DFT results

- H$_{2}$MnPCO$_{6}$ (C2/m), silicon on the phosphorus site (Si$_{\mathrm{P}}$), 1 in every 4 substituted: DFT (PBEsol) net spin magnetization integrated over the cell 19 μ_B, largest single-site spin moment (m$_{max}$) 4.148 μ_B
- CuBS2 (I-42d), Ru substituting for Cu, 1 in 10: DFT (PBEsol) net spin magnetization integrated over the cell 1 μ_B, largest single-site spin moment (m$_{max}$) 0.495 μ_B
- ilmenite LiNbO$_{3}$, selenium on the niobium site (Se$_{\mathrm{Nb}}$), 1 in every 8 substituted: DFT (PBEsol) net spin magnetization integrated over the cell 1 μ_B, largest single-site spin moment (m$_{max}$) 0.143 μ_B
- ordered Na$_{0.5}$Li$_{0.5}$SnBr$_{3}$ (R3), neutral lithium on the tin site (Li$_{\mathrm{Sn}}$) (site 1 of 2), supercell size: 30 atoms: mBEEF (remark: doubtful) net spin magnetization integrated over the cell 0.966 μ_B, largest single-site spin moment (m$_{max}$) 0.292 μ_B
- K$_{5}$PtAuO$_{2}$ (P4/mmm), neutral hydrogen at an interstitial site (H$_{\mathrm{i}}$), supercell size: 36 atoms: r2SCAN meta-GGA net spin magnetization integrated over the cell 1 μ_B, largest single-site spin moment (m$_{max}$) 0.126 μ_B
- ordered Zr$_{0.75}$Hf$_{0.25}$O$_{2}$ (Pmm2), nitrogen on the oxygen site (N$_{\mathrm{O}}$) (site 1 of 6), dopant: N, 6.25%: r2SCAN meta-GGA net spin magnetization integrated over the cell 1 μ_B, largest single-site spin moment (m$_{max}$) 0.557 μ_B
- NiCu$_{5}$Al$_{4}$ (P3m1), tin on the aluminum site (Sn$_{\mathrm{Al}}$) (site 1 of 4), dopant: Sn, 8.33%: r2SCAN meta-GGA (remark: doubtful) net spin magnetization integrated over the cell 1.377 μ_B
- ZnBi2MnO6 (R3), neutral Bi vacancy (site 2 of 2), 30-atom cell: DFT (PBEsol) net spin magnetization integrated over the cell 6 μ_B, largest single-site spin moment (m$_{max}$) 2.191 μ_B